Task: estimate the r2SCAN+D3(BJ) result for triclinic PtS₂Cl₆ [P1̄, No. 2] (at 2 GPa) (remark: doubtful).
Answer: hole conductivity effective mass (directional harmonic mean) 2.171 m₀

Task: estimate the r²SCAN result for rhombohedral InSc₃N₄ [R3m, No. 160] (+1.2% biaxial strain in the (0001) plane).
Answer: hole conductivity effective mass (directional harmonic mean) 0.650 m₀, elastic strain energy 3.337 meV atom⁻¹ and mean in-plane stress (negative in compression) 3.177 GPa

Task: estimate the r2SCAN+D3(BJ) result for RbCl2 [I4/mmm].
Answer: hole conductivity effective mass (directional harmonic mean) 1.129 m₀

Q: What does r2SCAN+rVV10 give for trigonal GeBi₂Sb₂Te₇ [P3m1, No. 156]?
A: The hole conductivity effective mass (directional harmonic mean) is 0.140 m₀.

Task: estimate the PBEsol+D3(BJ) result for monoclinic Na₂H₂Te [C2/c, No. 15].
Answer: hole conductivity effective mass (directional harmonic mean) 1.365 m₀

Task: estimate the LDA result for Si20H46N2O2Zn2 [P-1] (remark: doubtful).
Answer: hole conductivity effective mass (directional harmonic mean) 1.742 m₀

Q: What does r²SCAN give for monoclinic InGaAl₄Bi₂Sb₄ [Cm, No. 8]?
A: The hole conductivity effective mass (directional harmonic mean) is 0.083 m₀.

Task: estimate the GGA-PBEsol result for RbCuCaS2 [Cmme].
Answer: hole conductivity effective mass (directional harmonic mean) 1.776 m₀

Q: What does TASK give for cubic LiPbBr₃ [Pm3̄m, No. 221]?
A: The hole conductivity effective mass (directional harmonic mean) is 0.176 m₀.

Q: What does GGA-PBEsol give for CsRbTeSe [P3m1] (remark: doubtful)?
A: The hole conductivity effective mass (directional harmonic mean) is 1.338 m₀.

Q: What does r2SCAN+D3(BJ) give for monoclinic C₃H₉ClSi [P2₁/m, No. 11] (+3.6% shear strain between [001] and [010]) (remark: doubtful)?
A: The hole conductivity effective mass (directional harmonic mean) is 2.108 m₀.

Q: What does GGA-PBEsol give for tetragonal Cs₂InCl₅ [P4/mmm, No. 123] (remark: doubtful)?
A: The hole conductivity effective mass (directional harmonic mean) is 1.583 m₀.

Task: estimate the r2SCAN+rVV10 result for rhombohedral YOCl [R3̄m, No. 166].
Answer: hole conductivity effective mass (directional harmonic mean) 1.974 m₀

Q: What does r2SCAN+rVV10 give for triclinic C₁₂H₁₂N₂Te₂ [P1̄, No. 2] (-1.5% uniaxial strain along [001])?
A: The hole conductivity effective mass (directional harmonic mean) is 1.241 m₀, the elastic strain energy is 0.058 meV atom⁻¹ and the σ_uniaxial (tensile > 0) is -0.175 GPa.

Task: estimate the AM05 result for rhombohedral Li₄CuBr₅ [R3m, No. 160] (+2% uniaxial strain along [11-20]).
Answer: hole conductivity effective mass (directional harmonic mean) 1.363 m₀

Task: estimate the vdW-DF-cx result for triclinic Zn₄HgSeTe₄ [P1, No. 1].
Answer: hole conductivity effective mass (directional harmonic mean) 0.163 m₀